Relaxed structures from a DFT study of the reaction Ga-N-H* + SiH2I2 → Ga-N-SiH2I* + HI (next cycle's ligand exchange; following N-H* + GaMe3 → N-GaMe2* + CH4 and then N-GaMe2* + NH3 → N-GaMe(NH2)* + CH4 and then N-GaMe(NH2)* + NH3 → N-Ga(NH2)2* + CH4; the grafted Ga is bonded to one N and one NH2 of the surface) on β-Si3N4(0001) with 6.0 NH2 and 6.0 NH per nm²

They can include metastable forms, forms that only their symmetry keeps from distorting, and reference structures, such as a clean host or a free molecule. Many lattices were held, and may come from another functional. Learned potentials proposed many of the starting structures, and made any amorphous part.

A slab (1 Ga, 49 H, 1 I, 71 N and 46 Si atoms), relaxed in r2SCAN+rVV10 with the first 60 atoms held:
168
Lattice="13.1581 0 0 -6.5791 11.3953 0 0 0 25" pbc="T T F"
H 10.907 0.976 6
H 6.859 1.361 6
H 1.971 1.461 6
H 4.328 4.775 6
H 0.28 5.159 6
H 8.55 5.26 6
H -2.251 8.573 6
H 6.859 8.958 6
H 1.971 9.058 6
H 4.546 1.866 6.36
H -0.657 2.727 6.36
H 9.268 3.005 6.359
H -2.033 5.664 6.36
H 5.922 6.525 6.36
H 2.69 6.803 6.359
H 4.546 9.463 6.36
H -0.657 10.323 6.36
H -3.89 10.602 6.359
N 8.772 0 7.197
Si 10.487 0.212 7.197
Si 7.731 1.378 7.197
Si 1.52 2.207 7.197
N -0.203 2.392 7.197
N 4.609 2.426 7.197
N 8.752 2.779 7.197
N 2.193 3.798 7.197
Si 3.908 4.011 7.197
Si 1.152 5.177 7.197
Si 8.099 6.006 7.197
N -1.97 6.225 7.197
N 6.376 6.19 7.197
N 2.173 6.577 7.197
N -4.386 7.597 7.197
Si -2.672 7.809 7.197
Si 7.731 8.975 7.197
Si 1.52 9.804 7.197
N -0.203 9.989 7.197
N 4.609 10.023 7.197
N -4.406 10.375 7.197
N 4.386 0 8.649
N 10.985 1.02 8.649
N 1.97 1.372 8.649
N 6.782 1.406 8.649
Si 5.059 1.591 8.649
Si -1.152 2.42 8.649
Si 9.251 3.586 8.649
N -2.193 3.798 8.649
N 4.406 4.818 8.649
N 0.203 5.205 8.649
N 8.549 5.171 8.649
Si -1.52 5.39 8.649
Si 5.427 6.218 8.649
Si 2.672 7.384 8.649
N 4.386 7.597 8.649
N -2.173 8.617 8.649
N 1.97 8.969 8.649
N 6.782 9.003 8.649
Si 5.059 9.188 8.649
Si -1.152 10.017 8.649
Si -3.908 11.183 8.649
Si 10.503 0.192 10.102
Si 7.746 1.393 10.098
Si 1.505 2.211 10.097
N -0.217 2.397 10.09
N 4.621 2.417 10.089
N 8.763 2.795 10.095
N 2.194 3.801 10.127
Si 3.914 4 10.099
Si 1.157 5.187 10.1
Si 8.086 6.011 10.102
N -1.965 6.213 10.092
N 6.358 6.192 10.1
N 2.184 6.587 10.092
N 8.765 7.603 10.128
Si -2.672 7.798 10.101
Si 7.723 8.992 10.121
Si 1.508 9.808 10.086
N -0.214 9.984 10.09
N 4.617 9.997 10.121
N -4.404 10.39 10.089
N 2.198 11.394 10.128
N 10.998 1 11.548
N 1.959 1.382 11.546
Si 5.087 1.575 11.534
Si -1.164 2.413 11.548
Si 2.678 7.394 11.542
N 1.949 8.966 11.541
Si -1.169 9.996 11.544
Si -3.898 11.209 11.532
N 6.804 1.424 11.551
Si 9.245 3.61 11.558
N -2.193 3.803 11.643
N 4.411 4.797 11.56
N 0.216 5.23 11.555
N 8.532 5.181 11.554
Si -1.508 5.392 11.557
Si 5.423 6.206 11.565
N -2.161 8.591 11.553
N 6.796 9.038 11.598
Si 5.07 9.201 11.63
N -2.18 11.392 11.608
N 4.388 7.594 11.669
N -0.145 2.449 12.918
N 4.557 2.413 12.916
N 8.754 2.743 12.944
N 6.424 6.205 12.948
N -2.009 6.257 12.942
N 2.188 6.52 12.943
Si 1.521 9.862 12.942
N -0.167 10.025 12.934
N -4.354 10.349 12.915
Si 10.498 0.228 13.02
Si 7.725 1.388 13.019
Si 1.542 2.205 13.011
Si 3.904 3.979 12.998
Si 1.142 5.152 13.016
Si 8.121 6.017 13.021
Si -2.684 7.827 13.023
N 4.508 10.014 13.034
N -4.387 7.602 13.149
Si 7.771 9.006 13.057
N 8.775 0.018 13.167
N 2.2 3.798 13.171
H 4.135 1.78 13.598
H 9.522 2.661 13.617
H -0.474 3.141 13.594
H -2.438 5.627 13.623
H 2.979 6.398 13.575
H -3.607 10.32 13.607
H -0.499 10.723 13.603
H 6.016 6.709 13.735
H 1.791 7.932 14.218
N 10.924 1.207 14.374
N 6.721 1.283 14.42
N 2.098 1.382 14.421
H 11.899 1.483 14.387
N 0.152 5.094 14.423
N 8.691 5.204 14.43
N -2.269 8.733 14.426
N 2.004 8.927 14.38
N 4.393 4.777 14.452
H -0.539 5.822 14.549
H 1.829 0.416 14.554
H 6.034 2.011 14.56
H 8.417 4.243 14.58
H 5.394 4.841 14.605
H -1.305 8.929 14.643
N 7.051 9.216 14.596
Ga 4.013 9.125 14.654
H 6.531 10.084 14.673
H 4.413 6.645 14.923
H 6.501 8.457 15.003
H 10.7 0.731 15.245
H 1.49 9.228 15.207
H 7.226 1.081 15.275
H 2.012 1.909 15.28
H 3.936 4.401 15.275
H 0.637 4.889 15.286
H 8.647 5.749 15.282
N 4.756 7.532 15.294
H -2.825 8.552 15.25
N 4.084 10.241 16.238
H 4.569 7.499 16.293
H 4.995 10.148 16.678
H 1.679 11.115 16.681
Si 2.829 10.447 17.337
I 1.762 8.315 18.142
H 3.23 11.161 18.568

A slab (1 Ga, 49 H, 1 I, 71 N and 46 Si atoms), relaxed in r2SCAN+rVV10 with the first 60 atoms held:
168
Lattice="13.1581 0 0 -6.5791 11.3953 0 0 0 25" pbc="T T F"
H 10.907 0.976 6
H 6.859 1.361 6
H 1.971 1.461 6
H 4.328 4.775 6
H 0.28 5.159 6
H 8.55 5.26 6
H -2.251 8.573 6
H 6.859 8.958 6
H 1.971 9.058 6
H 4.546 1.866 6.36
H -0.657 2.727 6.36
H 9.268 3.005 6.359
H -2.033 5.664 6.36
H 5.922 6.525 6.36
H 2.69 6.803 6.359
H 4.546 9.463 6.36
H -0.657 10.323 6.36
H -3.89 10.602 6.359
N 8.772 0 7.197
Si 10.487 0.212 7.197
Si 7.731 1.378 7.197
Si 1.52 2.207 7.197
N -0.203 2.392 7.197
N 4.609 2.426 7.197
N 8.752 2.779 7.197
N 2.193 3.798 7.197
Si 3.908 4.011 7.197
Si 1.152 5.177 7.197
Si 8.099 6.006 7.197
N -1.97 6.225 7.197
N 6.376 6.19 7.197
N 2.173 6.577 7.197
N -4.386 7.597 7.197
Si -2.672 7.809 7.197
Si 7.731 8.975 7.197
Si 1.52 9.804 7.197
N -0.203 9.989 7.197
N 4.609 10.023 7.197
N -4.406 10.375 7.197
N 4.386 0 8.649
N 10.985 1.02 8.649
N 1.97 1.372 8.649
N 6.782 1.406 8.649
Si 5.059 1.591 8.649
Si -1.152 2.42 8.649
Si 9.251 3.586 8.649
N -2.193 3.798 8.649
N 4.406 4.818 8.649
N 0.203 5.205 8.649
N 8.549 5.171 8.649
Si -1.52 5.39 8.649
Si 5.427 6.218 8.649
Si 2.672 7.384 8.649
N 4.386 7.597 8.649
N -2.173 8.617 8.649
N 1.97 8.969 8.649
N 6.782 9.003 8.649
Si 5.059 9.188 8.649
Si -1.152 10.017 8.649
Si -3.908 11.183 8.649
Si 10.503 0.191 10.102
Si 7.746 1.393 10.098
Si 1.505 2.211 10.097
N -0.217 2.397 10.089
N 4.621 2.418 10.088
N 8.763 2.795 10.095
N 2.194 3.801 10.128
Si 3.914 4 10.099
Si 1.157 5.187 10.1
Si 8.087 6.011 10.102
N -1.965 6.213 10.092
N 6.358 6.192 10.1
N 2.184 6.587 10.092
N 8.765 7.604 10.129
Si -2.672 7.798 10.101
Si 7.723 8.992 10.121
Si 1.508 9.808 10.086
N -0.214 9.985 10.09
N 4.617 9.997 10.122
N -4.404 10.39 10.089
N 2.197 11.394 10.128
N 10.998 1 11.548
N 1.959 1.382 11.546
Si 5.087 1.575 11.534
Si -1.164 2.413 11.548
Si 2.678 7.394 11.543
N 1.949 8.966 11.541
Si -1.169 9.996 11.544
Si -3.897 11.209 11.532
N 6.804 1.424 11.55
Si 9.245 3.61 11.558
N -2.193 3.803 11.643
N 4.411 4.798 11.56
N 0.216 5.231 11.555
N 8.532 5.181 11.554
Si -1.508 5.392 11.556
Si 5.423 6.206 11.565
N -2.161 8.592 11.553
N 6.796 9.038 11.598
Si 5.069 9.201 11.63
N -2.18 11.392 11.608
N 4.388 7.594 11.67
N 4.556 2.413 12.915
N -0.145 2.45 12.917
N 8.754 2.743 12.945
N 6.424 6.205 12.947
N -2.01 6.257 12.941
N 2.188 6.52 12.944
Si 1.521 9.862 12.943
N -0.166 10.025 12.934
N -4.354 10.348 12.914
Si 10.498 0.228 13.02
Si 7.724 1.388 13.019
Si 1.542 2.205 13.011
Si 3.904 3.979 12.998
Si 1.142 5.152 13.016
Si 8.122 6.017 13.021
Si -2.684 7.827 13.024
N 4.507 10.013 13.035
Si 7.771 9.006 13.058
N 8.775 0.018 13.168
N 2.199 3.799 13.171
N -4.387 7.602 13.15
H 4.133 1.781 13.597
H 9.522 2.662 13.618
H -0.473 3.145 13.591
H -2.436 5.627 13.623
H 2.979 6.395 13.574
H -3.607 10.32 13.607
H -0.497 10.725 13.602
H 6.016 6.71 13.734
H 1.795 7.931 14.213
N 10.927 1.209 14.372
N 6.718 1.283 14.417
N 2.098 1.38 14.42
H 11.902 1.487 14.375
N 0.148 5.093 14.42
N 8.69 5.204 14.431
N -2.266 8.732 14.425
N 2.006 8.926 14.381
N 4.393 4.779 14.451
H -0.541 5.821 14.548
H 1.828 0.414 14.55
H 6.029 2.009 14.558
H 8.417 4.243 14.581
H 5.394 4.84 14.604
H -1.302 8.936 14.637
N 7.051 9.216 14.596
Ga 4.013 9.125 14.658
H 6.526 10.081 14.672
H 4.414 6.644 14.931
H 6.506 8.456 15.006
H 10.716 0.73 15.244
H 1.491 9.218 15.21
H 7.218 1.074 15.273
H 2.013 1.905 15.281
H 3.936 4.401 15.274
H 0.628 4.877 15.284
H 8.646 5.749 15.282
N 4.753 7.532 15.302
H -2.818 8.556 15.254
N 4.097 10.242 16.239
H 4.567 7.5 16.302
H 1.741 11.258 16.638
H 4.997 10.113 16.694
Si 2.843 10.536 17.318
I 1.645 8.485 18.147
H 3.274 11.245 18.542

A slab (1 Ga, 49 H, 1 I, 71 N and 46 Si atoms), relaxed in r2SCAN+rVV10 with the first 60 atoms held:
168
Lattice="13.1581 0 0 -6.5791 11.3953 0 0 0 25" pbc="T T F"
H 10.907 0.976 6
H 6.859 1.361 6
H 1.971 1.461 6
H 4.328 4.775 6
H 0.28 5.159 6
H 8.55 5.26 6
H -2.251 8.573 6
H 6.859 8.958 6
H 1.971 9.058 6
H 4.546 1.866 6.36
H -0.657 2.727 6.36
H 9.268 3.005 6.359
H -2.033 5.664 6.36
H 5.922 6.525 6.36
H 2.69 6.803 6.359
H 4.546 9.463 6.36
H -0.657 10.323 6.36
H -3.89 10.602 6.359
N 8.772 0 7.197
Si 10.487 0.212 7.197
Si 7.731 1.378 7.197
Si 1.52 2.207 7.197
N -0.203 2.392 7.197
N 4.609 2.426 7.197
N 8.752 2.779 7.197
N 2.193 3.798 7.197
Si 3.908 4.011 7.197
Si 1.152 5.177 7.197
Si 8.099 6.006 7.197
N -1.97 6.225 7.197
N 6.376 6.19 7.197
N 2.173 6.577 7.197
N -4.386 7.597 7.197
Si -2.672 7.809 7.197
Si 7.731 8.975 7.197
Si 1.52 9.804 7.197
N -0.203 9.989 7.197
N 4.609 10.023 7.197
N -4.406 10.375 7.197
N 4.386 0 8.649
N 10.985 1.02 8.649
N 1.97 1.372 8.649
N 6.782 1.406 8.649
Si 5.059 1.591 8.649
Si -1.152 2.42 8.649
Si 9.251 3.586 8.649
N -2.193 3.798 8.649
N 4.406 4.818 8.649
N 0.203 5.205 8.649
N 8.549 5.171 8.649
Si -1.52 5.39 8.649
Si 5.427 6.218 8.649
Si 2.672 7.384 8.649
N 4.386 7.597 8.649
N -2.173 8.617 8.649
N 1.97 8.969 8.649
N 6.782 9.003 8.649
Si 5.059 9.188 8.649
Si -1.152 10.017 8.649
Si -3.908 11.183 8.649
N 8.773 0.001 10.119
Si 10.496 0.198 10.098
Si 7.743 1.393 10.097
Si 1.506 2.208 10.1
N -0.216 2.399 10.089
N 4.614 2.41 10.09
N 8.757 2.798 10.094
N 2.193 3.799 10.132
Si 3.913 3.997 10.098
Si 1.157 5.188 10.103
Si 8.086 6.009 10.103
N -1.962 6.214 10.094
N 6.359 6.194 10.099
N 2.184 6.588 10.096
N -4.389 7.601 10.132
Si -2.666 7.798 10.103
Si 7.729 8.988 10.105
Si 1.51 9.809 10.093
N -0.216 9.978 10.095
N 4.613 10.004 10.107
N -4.402 10.388 10.093
N 10.989 1.014 11.535
N 6.795 1.417 11.545
Si 5.08 1.566 11.536
Si -1.165 2.414 11.547
N 1.966 8.976 11.544
Si -3.903 11.198 11.548
N 1.958 1.374 11.552
Si 9.244 3.608 11.558
N -2.194 3.804 11.644
N 4.413 4.798 11.555
N 0.215 5.228 11.559
N 8.531 5.184 11.558
Si -1.508 5.39 11.559
Si 5.416 6.211 11.559
Si 2.672 7.4 11.552
N -2.168 8.591 11.563
N 6.785 9.019 11.564
Si 5.057 9.208 11.603
Si -1.152 9.987 11.561
N -2.183 11.376 11.636
N 4.386 7.597 11.668
N -0.147 2.44 12.921
N 4.55 2.412 12.91
N 8.744 2.745 12.941
N -2.027 6.25 12.945
N 6.421 6.213 12.943
N 2.163 6.538 12.944
N -0.138 9.997 12.948
N -4.389 10.329 12.936
Si 10.497 0.235 13.006
Si 7.725 1.378 13.009
Si 1.541 2.213 13.012
Si 3.904 3.982 12.992
Si 1.142 5.164 13.022
Si 8.116 6.004 13.031
Si -2.691 7.821 13.028
Si 7.732 8.975 13.005
Si 1.566 9.842 12.98
N 4.552 10.047 12.992
N 8.781 0.025 13.138
N 2.2 3.806 13.176
N 8.755 7.603 13.184
H 4.13 1.786 13.598
H 9.522 2.64 13.601
H -0.483 3.125 13.599
H -2.454 5.616 13.624
H -3.613 10.244 13.597
H -0.465 10.699 13.616
H 2.888 6.529 13.656
H 6.007 6.716 13.723
N 10.881 1.224 14.366
N 6.726 1.27 14.416
N 2.11 1.391 14.418
N 4.445 4.754 14.445
N 0.147 5.087 14.426
N 8.677 5.185 14.435
N -2.268 8.737 14.428
N 2.155 9.037 14.438
H 1.887 0.412 14.525
H 11.856 1.474 14.471
H 8.435 4.209 14.541
N 6.752 9.127 14.467
H 6.036 1.997 14.553
H 5.453 4.745 14.568
H -0.544 5.812 14.559
H 1.83 8.082 14.557
H -1.293 8.953 14.577
Ga 4.387 9.159 14.682
H 6.759 10.105 14.749
H 4.368 6.547 14.893
H 10.529 0.796 15.222
H 7.137 8.591 15.244
H 7.245 1.096 15.268
H 2.023 1.897 15.289
H 4.001 4.361 15.269
H 0.625 4.863 15.289
H 8.569 5.696 15.304
H -2.724 8.442 15.282
H 1.904 9.585 15.259
N 4.428 7.414 15.444
N 4.265 10.329 16.178
H 5.105 10.862 16.38
Si 4.825 7.05 17.027
H 4.063 9.815 17.031
H 4.511 5.641 17.365
I 7.298 7.178 17.617
H 4.256 7.957 18.046

A slab (1 Ga, 49 H, 1 I, 71 N and 46 Si atoms), relaxed in r2SCAN+rVV10 with the first 60 atoms held:
168
Lattice="13.1581 0 0 -6.5791 11.3953 0 0 0 25" pbc="T T F"
H 10.907 0.976 6
H 6.859 1.361 6
H 1.971 1.461 6
H 4.328 4.775 6
H 0.28 5.159 6
H 8.55 5.26 6
H -2.251 8.573 6
H 6.859 8.958 6
H 1.971 9.058 6
H 4.546 1.866 6.36
H -0.657 2.727 6.36
H 9.268 3.005 6.359
H -2.033 5.664 6.36
H 5.922 6.525 6.36
H 2.69 6.803 6.359
H 4.546 9.463 6.36
H -0.657 10.323 6.36
H -3.89 10.602 6.359
N 8.772 0 7.197
Si 10.487 0.212 7.197
Si 7.731 1.378 7.197
Si 1.52 2.207 7.197
N -0.203 2.392 7.197
N 4.609 2.426 7.197
N 8.752 2.779 7.197
N 2.193 3.798 7.197
Si 3.908 4.011 7.197
Si 1.152 5.177 7.197
Si 8.099 6.006 7.197
N -1.97 6.225 7.197
N 6.376 6.19 7.197
N 2.173 6.577 7.197
N -4.386 7.597 7.197
Si -2.672 7.809 7.197
Si 7.731 8.975 7.197
Si 1.52 9.804 7.197
N -0.203 9.989 7.197
N 4.609 10.023 7.197
N -4.406 10.375 7.197
N 4.386 0 8.649
N 10.985 1.02 8.649
N 1.97 1.372 8.649
N 6.782 1.406 8.649
Si 5.059 1.591 8.649
Si -1.152 2.42 8.649
Si 9.251 3.586 8.649
N -2.193 3.798 8.649
N 4.406 4.818 8.649
N 0.203 5.205 8.649
N 8.549 5.171 8.649
Si -1.52 5.39 8.649
Si 5.427 6.218 8.649
Si 2.672 7.384 8.649
N 4.386 7.597 8.649
N -2.173 8.617 8.649
N 1.97 8.969 8.649
N 6.782 9.003 8.649
Si 5.059 9.188 8.649
Si -1.152 10.017 8.649
Si -3.908 11.183 8.649
Si 10.493 0.2 10.096
Si 7.744 1.392 10.098
Si 1.505 2.208 10.099
N -0.217 2.399 10.09
N 4.615 2.411 10.09
N 8.756 2.8 10.096
N 2.192 3.799 10.129
Si 3.913 3.999 10.103
Si 1.156 5.188 10.102
Si 8.084 6.007 10.106
N -1.964 6.214 10.093
N 6.357 6.192 10.103
N 2.183 6.587 10.093
N -4.389 7.6 10.134
Si -2.667 7.798 10.103
Si 7.732 8.986 10.104
Si 1.51 9.805 10.095
N -0.215 9.973 10.096
N 4.614 10.008 10.102
N -4.398 10.384 10.09
N 2.193 11.394 10.121
N 10.977 1.022 11.532
N 1.957 1.366 11.546
N 6.799 1.415 11.547
Si 5.084 1.566 11.535
Si -1.169 2.416 11.546
Si 2.678 7.393 11.549
N 1.969 8.969 11.546
Si -3.892 11.196 11.539
Si 9.239 3.612 11.561
N -2.197 3.806 11.645
N 4.407 4.795 11.566
N 0.211 5.233 11.556
N 8.527 5.188 11.565
Si -1.512 5.392 11.559
Si 5.418 6.205 11.572
N -2.167 8.589 11.566
N 6.788 9.022 11.566
Si 5.058 9.207 11.59
Si -1.145 9.982 11.566
N -2.173 11.374 11.631
N 4.389 7.598 11.655
N -0.156 2.423 12.922
N 4.552 2.407 12.909
N 8.741 2.745 12.944
N -2.035 6.248 12.946
N 2.187 6.517 12.942
N -4.369 10.327 12.925
Si 10.495 0.24 13.002
Si 7.725 1.377 13.011
Si 1.534 2.199 13.005
Si 3.894 3.971 13.003
Si 1.144 5.154 13.013
Si 8.088 6.007 13.037
N 6.4 6.211 12.963
Si -2.699 7.819 13.029
Si 7.739 8.987 13.001
Si 1.582 9.83 12.987
N -0.126 9.99 12.953
N 4.563 10.062 12.972
N 8.781 0.021 13.154
N 2.185 3.788 13.152
N 8.744 7.604 13.196
H 4.145 1.778 13.602
H 9.515 2.657 13.61
H -0.484 3.114 13.6
H -2.466 5.611 13.619
H 2.975 6.406 13.579
H -3.591 10.238 13.584
H -0.454 10.697 13.617
H 5.945 6.655 13.784
N 10.89 1.215 14.372
N 6.721 1.278 14.416
N 2.114 1.385 14.414
N 0.144 5.084 14.416
N 8.669 5.191 14.441
H 1.898 8.016 14.449
N -2.267 8.739 14.424
N 2.194 8.991 14.423
H 1.917 0.401 14.52
H 11.869 1.449 14.469
H 6.044 2.018 14.547
N 4.321 4.73 14.483
H -0.544 5.814 14.542
N 6.797 9.249 14.49
H 8.398 4.225 14.567
H -1.29 8.957 14.565
Ga 4.547 9.151 14.633
H 5.293 4.941 14.667
H 6.972 10.216 14.758
H 10.554 0.779 15.226
H 4.119 6.704 15.199
N 4.856 7.397 15.221
H 7.147 8.667 15.249
H 7.236 1.104 15.271
H 1.997 1.885 15.285
H 3.891 4.289 15.287
H 0.626 4.872 15.279
H 8.592 5.717 15.302
H -2.723 8.466 15.284
H 1.854 9.463 15.258
H 5.179 7.457 16.184
N 4.355 10.214 16.263
H -0.071 0.274 16.421
H 3.633 9.767 16.823
Si 5.59 10.828 17.224
I 7.146 9.102 18.219
H 11.694 0.161 18.422
